Ta5B2C4 (P-6m2) was studied in r²SCAN, where its mean surface energy of the equilibrium morphology equals 2.49 J/m2, its Wulff area fraction of the main facet family equals 45 %, its degree of flatness of the equilibrium particle shape equals 1, its elongation of the equilibrium crystal shape equals 1.18, its equilibrium crystal shape (ECS) sphericity Ψ equals 0.95 and its energy of formation for a particle 5 nanometres in size equals -0.484 eV/atom.